PBEsol predicts that the band of the rock of CH3 bonded to Si (mixed with the rock of CH3 bonded to Ga; 2 modes per cell) at the reacting site after the step Ga(CH3)3(g) → Ga(CH3)2* + CH3* (at two bonded surface atoms (bare Si and bare Si)) on (110)-oriented silicon with hydrogen surface termination outside the reaction site (1.3 nm² surface cell) (remark: not checked against measurements; the product may have lower forms; rough, from few k-points) has an infrared intensity per cell, sum of the two in-plane polarizations of 200 km/mol.